Simulation summary

Compound  System  Theory  Remark  Result
V + Lu system (two neutral atoms in free space)  lowest electronic state found, relative to the separated-atom limit  scalar-relativistic CCSD(T)  not checked against measurements  interatomic potential at 0.35 Å 6065.9 eV; interatomic potential at 0.4 Å 4120.3 eV; interatomic potential at 0.45 Å 2852.5 eV; interatomic potential at 0.5 Å 2026.9 eV; interatomic potential at 0.6 Å 1093.6 eV; interatomic potential at 0.7 Å 617.7 eV
Na + Ir system (two neutral atoms in free space)  lowest electronic state found, relative to the separated-atom limit  scalar-relativistic Hartree-Fock  not checked against measurements; lacks spin-orbit coupling, which matters here  interatomic potential at 0.9 Å 157.6 eV; interatomic potential at 1 Å 101.1 eV; interatomic potential at 1.1 Å 64.45 eV; interatomic potential at 1.2 Å 41.37 eV; interatomic potential at 1.3 Å 27.02 eV; interatomic potential at 1.4 Å 18.20 eV
Ge + Re system (two neutral atoms in free space)  lowest electronic state found, relative to the separated-atom limit  scalar-relativistic Hartree-Fock  not checked against measurements; lacks spin-orbit coupling, which matters here  interatomic potential at 1.6 Å 14.11 eV; interatomic potential at 1.8 Å 5.336 eV; interatomic potential at 2 Å 1.376 eV; interatomic potential at 2.2 Å -0.332 eV
S + Ru system (two neutral atoms in free space)  lowest electronic state found, relative to the separated-atom limit  scalar-relativistic MP2  not checked against measurements  interatomic potential at 1.4 Å 9.828 eV; interatomic potential at 1.5 Å 3.670 eV; interatomic potential at 1.6 Å -0.056 eV; interatomic potential at 1.8 Å -3.229 eV; interatomic potential at 2 Å -4.127 eV
Y + Ag system (two neutral atoms in free space)  lowest electronic state found, relative to the separated-atom limit  scalar-relativistic Hartree-Fock  not checked against measurements  interatomic potential at 1.3 Å 55.46 eV; interatomic potential at 1.4 Å 37.01 eV; interatomic potential at 1.5 Å 25.03 eV; interatomic potential at 1.6 Å 17.19 eV; interatomic potential at 1.8 Å 8.524 eV; interatomic potential at 2 Å 4.250 eV
an isolated pair of neutral S and K atoms  lowest electronic state found, relative to the separate atoms  scalar-relativistic LDA  not checked against measurements  interatomic potential at 0.15 Å 10675.7 eV; interatomic potential at 0.2 Å 6122.6 eV; interatomic potential at 0.25 Å 3882.5 eV; interatomic potential at 0.3 Å 2681.5 eV; interatomic potential at 0.35 Å 1866.4 eV; interatomic potential at 0.4 Å 1320.5 eV
Rb + Lu system (two neutral atoms in free space)  lowest electronic state found, relative to the separated-atom limit  scalar-relativistic ωB97M-V  not checked against measurements  interatomic potential at 0.8 Å 546.9 eV; interatomic potential at 0.9 Å 342.0 eV; interatomic potential at 1 Å 219.7 eV; interatomic potential at 1.1 Å 145.3 eV; interatomic potential at 1.2 Å 97.18 eV; interatomic potential at 1.3 Å 66.24 eV
an isolated pair of neutral Sr and Ag atoms  lowest electronic state found, relative to the separate atoms  scalar-relativistic LDA  not checked against measurements  interatomic potential at 0.3 Å 10600.3 eV; interatomic potential at 0.35 Å 7218.4 eV; interatomic potential at 0.4 Å 5100.8 eV; interatomic potential at 0.45 Å 3585.2 eV; interatomic potential at 0.5 Å 2594.1 eV; interatomic potential at 0.6 Å 1472.3 eV